cubic ordered ZnSe0.25S0.75 in P-43m, #215, Mo_Zn center, ordered phase of the alloy; r²SCAN; Bader charge of the Mo atom in charge state +2: 1.47 e; Bader charge of the Mo atom in charge state +1: 1.32 e; Bader charge of the Mo atom in charge state 0: 1.09 e; Bader charge of the Mo atom in charge state -1: 0.77 e